DFT results

According to r2SCAN meta-GGA, CuGaW2O8 [C2/c] has a hole effective mass mh* harmonically averaged over directions of 2.502 m_0. According to r2SCAN meta-GGA, ordered Si0.1Ge0.9 [Imm2] has a hole effective mass mh* harmonically averaged over directions of 0.073 m_0. At the DFT-LDA level, orthorhombic zinc silicon nitride shows a hole effective mass mh* harmonically averaged over directions of 1.165 m_0. At the GGA-PBE level, Ta2NaCsO6 [P4/mmm] (remark: doubtful) shows a hole effective mass mh* harmonically averaged over directions of 2.829 m_0. According to PW91, Cd4HgS5 [R3m] has a hole effective mass mh* harmonically averaged over directions of 0.251 m_0. According to GGA-PBEsol, lithium yttrium bromide [Fm-3m] (remark: doubtful) has a hole effective mass mh* harmonically averaged over directions of 1.143 m_0. At the GLLB-SC level, Ti2InRbO6 [I-42m] (at 4 gigapascals) shows a hole effective mass mh* harmonically averaged over directions of 1.563 m_0. At the GGA-PBE level, Sn2HfGeO8 [Pmmm] shows a hole effective mass mh* harmonically averaged over directions of 1.889 m_0.